compound & space group & method & shortest bond length from Pb to its first coordination sphere [Å] & distance from Pb to its farthest first-shell neighbor [Å] \\
\hline
Cd4 Pb4 S7 Se1 & #8 & DFT (PBEsol) & 2.796 & 3.224 \\